At the DFT (PBEsol) level, SrS3 (Aea2, No. 41) ((001)-plane biaxial strain: -1.2%) shows a volume of 23.7 Å³/atom. At the HSE06 hybrid DFT level, TiMg2O4 (Imma, No. 74) ((010)-plane biaxial strain: -0.8%) shows a calculated band gap of 5.16 eV. At the r2SCAN meta-GGA level, Ru3Re (P6_3/mmc, No. 194) shows a bulk modulus of 356 GPa. At the r2SCAN meta-GGA level, TaCo3Al2 (P4/mmm) shows a density of 9.412 g/cm³, a mean distance to the nearest neighbour of 2.475 Å, a lattice constant a of 2.785 Å, a lattice constant c of 9.367 Å and a mean distance from the Ta site to its 12 nearest neighbours of 2.708 Å. At the mBEEF level, CoLiN (Pmn2_1, No. 31) shows a volume of 9.1 Å³/atom. At the DFT-LDA level, CoMo2 (I4/mcm, No. 140) shows a density of states within about 0.2 eV of the Fermi level of 1.098 states/eV per atom. At the HSE06 hybrid DFT level, VSr3N3 (Cmcm, No. 63) (using the Sr3NbN3 cell parameters) shows a calculated band gap of 1.78 eV. At the r2SCAN meta-GGA level, Cs2CdPb (Cmcm) shows a calculated smallest direct gap of 0.445 eV.